According to DFT (r2SCAN), K2LiAlP2 [Ibam] has a stiffness matrix element C44 of 14.8 GPa, a stiffness matrix element C55 of 29.9 GPa and a stiffness matrix element C66 of 15.7 GPa.
According to DFT (r2SCAN), Ag4S2F3 [C2/c] has a stiffness matrix element C44 of 3.3 GPa, a stiffness matrix element C55 of 12.0 GPa, a stiffness matrix element C66 of 9.9 GPa, a stiffness matrix element C15 of -3.2 GPa, a stiffness matrix element C25 of -3.1 GPa and a stiffness matrix element C35 of -4.2 GPa.
At the r2SCAN+rVV10 level, FeNbTe3 [P2_1/m] shows a stiffness matrix element C46 of -4.7 GPa.
At the r2SCAN+U level, LaNiF5 [C2/c] shows a stiffness matrix element C11 of 189 GPa, a stiffness matrix element C12 of 36.8 GPa, a stiffness matrix element C13 of 69.0 GPa, a stiffness matrix element C22 of 126 GPa, a stiffness matrix element C23 of 62.3 GPa and a stiffness matrix element C33 of 114 GPa.
According to DFT (r2SCAN), Sr2PdPt4Ge3 [P-4m2] has a stiffness matrix element C11 of 146 GPa, a stiffness matrix element C12 of 73.6 GPa, a stiffness matrix element C13 of 118 GPa, a stiffness matrix element C33 of 157 GPa, a stiffness matrix element C44 of 23.2 GPa and a stiffness matrix element C66 of 5.8 GPa.
At the DFT (r2SCAN) level, Ti5Ru4Cu [P4/mmm] shows a stiffness matrix element C11 of 385 GPa, a stiffness matrix element C12 of 119 GPa, a stiffness matrix element C13 of 138 GPa, a stiffness matrix element C33 of 302 GPa, a stiffness matrix element C44 of 88.7 GPa and a stiffness matrix element C66 of 86.1 GPa.
According to r2SCAN+U, FeAlO3 [R-3] has a stiffness matrix element C11 of 417 GPa, a stiffness matrix element C12 of 172 GPa, a stiffness matrix element C13 of 136 GPa, a stiffness matrix element C33 of 383 GPa, a stiffness matrix element C44 of 110 GPa and a stiffness matrix element C14 of 17.6 GPa.
According to DFT (r2SCAN), CaY2Pd2 [P4/mbm] has a stiffness matrix element C11 of 78.2 GPa, a stiffness matrix element C12 of 59.9 GPa, a stiffness matrix element C13 of 60.2 GPa, a stiffness matrix element C33 of 87.6 GPa, a stiffness matrix element C44 of 21.8 GPa and a stiffness matrix element C66 of 18.0 GPa.
At the DFT (r2SCAN) level, ZrFeSi [Pnma] shows a stiffness matrix element C11 of 271 GPa, a stiffness matrix element C12 of 127 GPa, a stiffness matrix element C13 of 71.8 GPa, a stiffness matrix element C22 of 227 GPa, a stiffness matrix element C23 of 100 GPa and a stiffness matrix element C33 of 272 GPa.
According to DFT (r2SCAN), Ga2SiF6 [Pnnm] has a stiffness matrix element C44 of 2.7 GPa, a stiffness matrix element C55 of 5.2 GPa and a stiffness matrix element C66 of 7.8 GPa.
At the DFT (r2SCAN) level, La8Ga2Ge [C2/m] shows a stiffness matrix element C46 of 0.7 GPa.
At the DFT (r2SCAN) level, Eu2SiS4 [P2_1/m] shows a stiffness matrix element C46 of -4.2 GPa.